Simulation summary

Ca2Ti2SnO8 (C2/m)
functional: r2SCAN with spin–orbit coupling
spin-orbit-induced spin splitting in the valence band: 0.00 meV
spin-splitting parameter α of the valence band: 0.00 eV Å
energy separation of the spin-split conduction bands: 0.00 meV
spin-splitting parameter α of the conduction band: 0.00 eV Å